Simulation summary

the gas-phase reaction Ag(NMe2) → Ag + NMe2
functional: a collision-limit estimate on CCSD(T)//PBE0-D3(BJ)
remark: not checked against measurements
log10 of the upper limit to the high-pressure-limit rate constant (s⁻¹) at 200 °C: 2.7
log10 of the upper limit to the high-pressure-limit rate constant (s⁻¹) at 300 °C: 5.1
log10 of the upper limit to the high-pressure-limit rate constant (s⁻¹) at 400 °C: 6.7

gas-phase reaction Hf(OEt)4 + HF → HfF(OEt)3 + EtOH
functional: PBE0-D3(BJ)
absolute value of the TS imaginary frequency: 153 1/cm
internuclear distance of the partially broken F-H bond in the activated complex: 1.062 angstrom
internuclear distance of the partially broken Hf-O bond in the activated complex: 2.072 angstrom
O···H separation in the TS structure for the nascent bond: 1.300 angstrom
Hf···F separation in the TS structure for the nascent bond: 2.359 angstrom

silanol-terminated SiO₂(101) in the α-cristobalite structure, α_OH = 4.9 OH/nm² (single silanols only), reaction O-H* + Mo(NtBu)2(NMe2)2 → O-Mo(NtBu)(NHtBu)(NMe2)2* (addition across a double bond), cell cross-section 1.63 nm² parallel to the surface
functional: transition-state theory on r²SCAN+rVV10
remark: not checked against measurements
log10(k/s⁻¹) from the adsorbed state at 100 °C: 9.0
log10(k/s⁻¹) from the adsorbed state at 200 °C: 9.8
log10(k/s⁻¹) from the adsorbed state at 300 °C: 10.3
log10(k/s⁻¹) from the adsorbed state at 400 °C: 10.6

aqueous [Sc(C2H5NO2)(OH)(H2O)4]²⁺, pentagonal bipyramidal, singlet, ligand bound by 2 carboxyl O, protonated at amine N; ligand, in any protonation state: glycinate
functional: ωB97M-V/SMD//B3LYP-D4 with 12 explicit outer waters
total IAO charge of the explicit outer hydration shell: 0.60 e